First-principles data

DFT-HSE06 predicts that CdPb4Se2Te3 in Cm, No. 8 has a length of lattice vector a of 7.704 Å, a cell length b of 4.447 Å and a c lattice constant of 18.29 Å.
DFT-HSE06 predicts that the (11-20) Cu5Ag2 surface in R-3m, No. 166 (6.7 Å thin film) has a workfunction of 4.15 eV.
PET-MAD-S 1.6 (machine-learned potential) predicts that barium at the strontium position (Ba_Sr) (site 2 of 2) in Al2TaSr3O9 in P-3m1, No. 164 (1 out of 9) has a substitutional energy of 0.49 eV.
DFT-PBEsol gives a thin film exposing the (110) face of AuPtFe2 (thickness ≈ 8 Å, Ag substituted for the outermost Au) a workfunction of 4.80 eV.
PBEsol+DMFT predicts that the (11-20) Mn2PbO6 surface in P-31m, No. 162 (9.8 Å thin film) (remark: not the ground state) has a highest long-lived on-site d-electron moment in the paramagnetic (PM) phase of 2.753 Bohr magnetons and a highest instantaneous on-site magnetic moment of the d electrons of 3.009 Bohr magnetons.
DFT-PBEsol predicts that Al2Zn3Ag3 in C2/m, No. 12 (remark: without LO-TO splitting) has a highest Γ-point phonon frequency of 263 cm⁻¹.
PBEsol+DMFT predicts that wolframite-type InVO4 in P2/c has a highest long-lived on-site d-electron moment in the paramagnetic (PM) phase of 0.036 Bohr magnetons and a highest instantaneous on-site magnetic moment of the d electrons of 1.454 Bohr magnetons.
r²SCAN+rVV10 gives BiNbSc in Fmmm, No. 69 an average DOS within approximately ±0.4 eV of the Fermi level of 0.698 states/eV per atom.